Calculated properties

- ordered Al0.5Ga0.5Sb [P-4m2]: DFT-LDA (remark: doubtful: it includes the strain energy of another functional's geometry) enthalpy of mixing ΔH_mix from the F-43m end members GaSb and AlSb 4.255 meV per atom